Simulation summary

At the HSE06 level, the (100) face of monoclinic InCu3Au4Sn4 (C2/m, No. 12) (film 13.2 angstroms in thickness) (remark: doubtful: it includes the strain energy of another functional's geometry) shows a surface energy of 0.66 J/m².
At the r2SCAN level, the (11-20) face of rhombohedral dichromium carbide (Cr2C) (R-3m, No. 166) (film 4.1 angstroms in thickness) (remark: doubtful: it includes the strain energy of another functional's geometry) shows a surface energy of 3.32 J/m².
According to r2SCAN+SOC, the (010) surface of La2AlSi (P21/m) (12.2 Å film) (remark: doubtful: it includes the strain energy of another functional's geometry) has a surface energy of 1.00 J/m².
At the BEEF-vdW level, the (10-10) face of hexagonal Y6GaSn2 (P-62m, No. 189) (film 21.3 angstroms in thickness) (remark: doubtful: it includes the strain energy of another functional's geometry) shows a surface energy of 1.06 J/m².